[transition-state theory on ωB97M-V//r2SCAN+rVV10] methylated amorphous SiO2 (a model of SiOCH), with 2.8 Si-CH3 and 1.4 OH per nm², (1-ethyl-1,4-cyclohexadiene)(ethylbenzene)ruthenium adsorbed, 1.45 nm² cell, gas at 10 Pa (remark: not checked against measurements; one patch of a glass that a learned potential made; the slab may have a lower form): log10 θeq of the intact molecule at 250 °C, neglecting reactions = -5.6